{"compound": "unfunctionalized NiAl(110)", "system": "ordered monolayer of the carboxylic acid C9H18O2 (R-COOH → RCOO* + ½ H2, R = octyl), 4.33 × 10¹⁴ molecules/cm², 1 per cell", "method": "BEEF-vdW on rev-vdW-DF2 geometries", "remark": "not checked against measurements", "reaction energy per molecule relative to the uncoated surface and gas-phase molecules (negative = favorable) [eV]": -1.92, "work function of the unfunctionalized surface [eV]": 4.93}
{"compound": "vacancy-compensated Ce-doped ZnO in the layered hexagonal phase, kept flat, with 2.08% Ce and 2.08% vacancies per cation site", "system": "zero pressure, one Zn46CeO48 SQS", "method": "PBEsol", "remark": "not checked against measurements", "lattice parameter a [angstrom]": 3.420, "c-axis lattice constant [angstrom]": 4.512}
{"compound": "gas-phase reaction Ru(EtCp)(dmpd) + Si(NH2)4 → Ru(dmpd)(NH2) + Si(NH2)3(cyclo[C(CH2CH3)CHCHCHCH])", "system": "second reactant: a molecular model of an amino group; surface modeled: silicon nitride; dmpd: 2,4-dimethylpentadienyl", "method": "ωB97X-D3(BJ)", "entropy of reaction at 298 K and 1 bar [J/(mol K)]": 55.9, "zero-point energy correction to the reaction enthalpy [kJ mol⁻¹]": -7.7}
{"compound": "SiHBr* → SiH* + Br* on Si-terminated HfSi(210) (b < c < a)", "method": "RPBE//rev-vdW-DF2", "remark": "not checked against measurements", "ΔE_rxn (species adsorbed separately) [eV]": -0.22}
{"compound": "NbAl3", "space_group": "I4/mmm", "system": "(101) surface, D022 structure, 17.5 Å slab, relaxed in the 1×1 cell, cut between atomic planes 0.87 Å apart, with Al outermost on both sides, on one of the slab's two faces, for the Al atom 1.56 Å below the outermost atom", "method": "r²SCAN", "remark": "r2SCAN probably overstates the clean faces' magnetism", "z − z_bulk (z along the outward surface normal) [angstrom]": 0.07, "in-plane shift Δr∥ from the bulk lattice site [angstrom]": 0.04, "QTAIM atomic charge [e]": 0.32, "nearest-neighbor Al-Al distance [angstrom]": 2.635}
{"compound": "AlH3(N(CH3)3) adsorbed on Al-terminated RuAl(100) precovered with 3.1 (Cp) per nm²", "system": "slab area 1.61 × 10⁻¹⁴ cm² per cell", "method": "rev-vdW-DF2", "net QTAIM charge on the adsorbate [e]": -0.75, "work-function difference between the surface with and without the adsorbate [eV]": -0.58, "upper end of the adsorbate's harmonic vibrational spectrum [cm-1]": 3071}
{"compound": "amorphous mixed oxide of indium, gallium and zinc in the atomic proportions 5:1:6", "system": "O atom (bonded to 2 In and 2 Zn; 2.85 Å from the defect) at interstitial H (charge -1; as H on metal; nearest metals In at 1.8 Å, Ga at 2.2 Å, Zn at 2.6 Å, Zn at 2.7 Å and Ga at 2.9 Å)", "method": "LAK on r²SCAN geometries", "remark": "such values missed their lab check; a learned potential made the glass; usually not the lowest form at this charge", "¹⁷O quadrupolar coupling constant C_Q [MHz]": -2.73}
{"compound": "fluorinated bixbyite Y2O3(111), with 3.1 F per nm²", "system": "reaction YH* + F* + SiH4(g) → YH2* + SiH3F(g) at a top Y atom (originally bonded to 3 O and 3 F), 1.94 nm² cell", "method": "r²SCAN+rVV10", "remark": "not checked against measurements", "ΔE_uptake of the ligand [eV]": 1.32}
{"compound": "2×1-reconstructed Ge(100) with SH and H sharing each dimer and no alternation of the SH side along the row", "system": "reaction S-H* + TiCl4 → S-TiCl3* + HCl (first ligand exchange), slab model with a 1.28 nm² lateral cell", "method": "transition-state theory on rev-vdW-DF2//r²SCAN+rVV10", "remark": "r2SCAN+rVV10 missed its lab check on barriers", "lg(r/s⁻¹) per free surface site, gas → TS, 1 Torr, 100 °C": -3.9, "lg(r/s⁻¹) per free surface site, gas → TS, 1 Torr, 200 °C": -3.0, "lg(r/s⁻¹) per free surface site, gas → TS, 1 Torr, 300 °C": -2.3, "lg(r/s⁻¹) per free surface site, gas → TS, 1 Torr, 400 °C": -1.9, "log10 k (s⁻¹) for barrier crossing from the adsorbed state, 100 °C": 4.3, "log10 k (s⁻¹) for barrier crossing from the adsorbed state, 200 °C": 6.1}
{"compound": "clean (10-10)-oriented AlN surface", "system": "C atom (bonded to 2 H, C and Ga, and to Al of the surface) of intact adsorbed GaEt3, surface coverage 1.08 nm⁻²", "method": "HSE06 ΔSCF on r²SCAN+rVV10 geometries", "remark": "its lab check passed, but had no case like this; at best metastable, as a reacted form is lower", "C 1s binding energy (referenced to the vacuum level of the adsorbate-free surface, calibrated to one measured line) [eV]": 289.05}
{"compound": "bare Co(0001)", "system": "ordered monolayer of the thiol C18H38S (R-SH → RS* + ½ H2, R = octadecyl), 3.81 molecules per nm², 1 per cell", "method": "BEEF-vdW on rev-vdW-DF2 geometries", "remark": "not checked against measurements; uncertain by about 0.2 μB", "spin moment change Δms of the FM slab on coating [μB per molecule]": -0.4}
{"compound": "amorphous mixed oxide of indium, gallium and zinc in the atomic proportions 1:3:6", "system": "Zn atom (bonded to 4 O at 1.95 to 2.02 Å), defect-free, melt-quenched sample 5", "method": "r²SCAN", "remark": "such values missed their lab check; a learned potential made the glass", "⁶⁷Zn quadrupole coupling C_Q (eQV_zz/h) [MHz]": 19.6, "quadrupolar asymmetry parameter ηQ": 0.63}
{"compound": "a single Au adatom at a B step (with a triangular microfacet) of Ag(111)", "method": "r²SCAN+rVV10", "remark": "this method missed its lab check on barriers", "migration barrier on the upper terrace, by hopping [eV]": 0.071, "barrier to adatom hopping along the ascending step edge, on the lower terrace side [eV]": 0.422, "step-down diffusion barrier via the hopping mechanism, relative to the upper-edge site [eV]": 0.396, "Ehrlich–Schwoebel barrier for hopping (step-descent saddle energy minus terrace saddle energy) [eV]": 0.290, "interlayer diffusion barrier by the exchange (push-out) mechanism, from the upper step edge [eV]": 0.126, "excess energy of the exchange-descent transition state over the terrace-diffusion transition state [eV]": 0.020}
{"compound": "Si(001) with an overlayer of Si4O5N2", "system": "added P atom (bonded to 3 Si at 2.24 to 2.30 Å; 0.9 Å into the Si from the interface) at a Si dangling bond (backed by three Si, a model of the Pb1 centre) with P in place of the Si (charge 0; 0.9 Å into the Si from the interface) in a stack", "method": "HSE06 ΔSCF", "remark": "atoms' shifts narrowly missed their lab check; one small model of the interface", "P 2p3/2 peak position in binding energy (zero at the Si VBM, one-point experimental calibration) [eV]": 128.28}
{"compound": "unfunctionalized GaN(10-10)", "system": "ordered monolayer of the amine C18H39N (R-NH2 → RNH2*, R = octadecyl), 3.04 × 10¹⁴ molecules/cm², 1 per cell", "method": "BEEF-vdW on rev-vdW-DF2 geometries", "remark": "this kind of calculation missed its lab check; such changes were mostly too negative; protons moved, so the layer isn't quite the equation's product", "work function shift ΔΦ on coating (vacuum-level step, excluding band bending) [eV]": -0.68}
{"compound": "HfO2(-111) (monoclinic phase), bare surface modified by O → S exchange at 5.3 nm⁻²", "system": "recoil ejection of HfS3 from the surface, outward-normal kick to the whole HfS3 group incl. shared ligands, 3 Hf-O and 5 S-Hf bonds to the surface, Hf 1.44 Å below the highest atom, 1.31 nm² cell, 0 K", "method": "PBEsol on r²SCAN geometries", "remark": "not checked against measurements", "rigid separation energy of neutral HfS3 from the surface (no atoms relaxed) [eV]": 17.15}
{"compound": "OH-terminated α-cristobalite SiO2(101) with 4.9 single Si-OH groups per nm²", "system": "band of the Si-O stretch of OH bonded to Si (mixed with the motion of the slab's own bonds; one mode per cell) at the reacting site before the step O-HfCl3* + H2 → O-HfHCl2* + HCl (earlier: HfCl4 binds at O-H and loses Cl as HCl), computational cell 1.6 nm² in area", "method": "rev-vdW-DF2", "remark": "such values missed their lab check in r2SCAN+rVV10", "harmonic vibrational wavenumber ν̃ [cm-1]": 902}
{"compound": "amorphous gallium-zinc oxide (1:1 Ga:Zn)", "system": "O atom (bonded to 2 Ga and 2 Zn; to 2 Ga and 1 Zn without the defect; 3.15 Å from the defect) at an O vacancy holding two H (charge +2; as one H on metal and a hydroxyl; the missing O was bonded to 2 Ga and 1 Zn; nearest metals Ga at 1.9 Å, Ga at 1.9 Å, Ga at 3.5 Å, Zn at 3.8 Å and Ga at 3.8 Å)", "method": "r²SCAN", "remark": "not checked against measurements; a learned potential made the glass; includes a lasting rearrangement of the glass; without the cell's charged background, about 0.2 eV higher per unit of positive charge; with the core hole its sign may differ", "initial-state O 1s core-level binding energy shift relative to the O average in the defect-free film [eV]": 1.06, "initial-state contribution to the O 1s binding energy shift, referenced to the same atom with no defect present [eV]": 0.88}
{"compound": "rhombohedral LaAlO3", "space_group": "R-3c", "system": "Ag on Al's site", "method": "r²SCAN", "d_min(Ag–O), q = +2 [angstrom]": 1.97, "displacement of Ag from the lattice site in charge state +2 [angstrom]": 0.00, "d_min(Ag–O), q = +1 [angstrom]": 1.98, "displacement of Ag from the lattice site in charge state +1 [angstrom]": 0.00, "d_min(Ag–O), q = 0 [angstrom]": 2.06, "displacement of Ag from the lattice site in charge state 0 [angstrom]": 0.00}
{"compound": "amorphous indium-gallium oxide (1:5 In:Ga)", "system": "O atom (bonded to 3 Ga; 1.57 Å from the defect) at interstitial H (charge +1; as a hydroxyl; nearest metals Ga at 2.4 Å, Ga at 2.5 Å, Ga at 2.6 Å, In at 2.8 Å and Ga at 2.8 Å)", "method": "LAK on r²SCAN geometries", "remark": "such values missed their lab check; a learned potential made the glass", "¹⁷O quadrupolar coupling constant C_Q [MHz]": 4.08}
{"compound": "ZrHfO4", "space_group": "Pc, #7", "system": "complex formed by a tungsten dopant on a hafnium site and a hafnium-site vacancy, polar orthorhombic phase, Hf and Zr in alternate (001) planes, charge -1, spin 1/2, about C1 symmetry, nucleus: O with 2 Zr at 2.15 to 2.28 Å, 2 Hf at 2.17 to 2.25 Å and 1 O at 2.23 Å, 2.23 Å from the atom with the most spin", "method": "HSE06", "remark": "this charge is never the stable one", "isotropic ¹⁷O HFCC [MHz]": -46.9, "A_dip(¹⁷O) (A∥ = A_iso + 2A_dip) [MHz]": -25.7, "quadrupolar coupling constant χ of oxygen-17 [MHz]": -1.89, "electric field gradient asymmetry parameter": 0.77, "net unpaired spin inside the atomic Voronoi polyhedron [electrons]": 0.149, "s-orbital spin population in the atom's PAW sphere [electrons]": 0.007}
{"compound": "CH2CH2OH adsorbed on (0001)-oriented ruthenium after prior adsorption of 1.9 C₅H₅ groups per nm²", "system": "slab area 1.59 × 10⁻¹⁴ cm² per cell", "method": "rev-vdW-DF2", "d(C_ads–Ru_surf), shortest [angstrom]": 2.17, "d(H_ads–Ru_surf), shortest [angstrom]": 2.01, "d(O_ads–Ru_surf), shortest [angstrom]": 2.25, "longest C–H bond in the adsorbed species [angstrom]": 1.15, "C-C bond length of the adsorbed species [angstrom]": 1.52, "internal C-O bond length of the adsorbate [angstrom]": 1.46}
{"compound": "hexagonal La2O3", "space_group": "P-3m1, #164", "system": "complex formed by a zirconium dopant on a lanthanum site and the oxygen self-interstitial, charge +2, at a 6-fold site of O, C1 symmetry, further mode above the host's phonon bands: the only one, largest on an O with 1 Zr, 3 La and 4 O as neighbours", "method": "r²SCAN", "ω_harm [cm-1]": 622}
{"compound": "hydroxylated bixbyite In2O3(111) substrate with 3.4 × 10¹⁴ bridging OH groups/cm²", "system": "C atom (in C9H17N2Zr; bonded to 3 H and N; 0.9 Å above the adsorbate-free surface's top heavy atom) of the adsorbed product of the step O-H* + ZrCp(NMe2)3 → O-Zr(C5H5)(NMe2)2* + HNMe2, surface coverage 0.56 nm⁻²", "method": "PBEsol ΔSCF on r²SCAN+rVV10 geometries", "remark": "not checked against measurements; the product may have lower forms", "C 1s core-level shift relative to C bonded to 3 H and N in gas-phase ZrCp(NMe2)3 [eV]": -0.57}